Computed values

Calculations on the point defect Hg_{Ga} (site 3 of 5) in Ga5In3TeSe7 (space group P3m1) (1 in 15) with rVV10 (remark: doubtful) yield a net spin moment of the cell of 0.117 μB and a largest spin moment on one atom of 0.030 μB.